Computed values

| formula | system | theory | remark | energy change on moving the solute from its most stable bulk Rh site to the most stable segregation site (negative if bound) [eV] |
|---|---|---|---|---|
| Co at the Σ3 (112)[1-10] symmetric tilt grain boundary in fcc Rh | 1.41 solute atoms per nm² | r²SCAN | this method missed its lab check | -0.12 |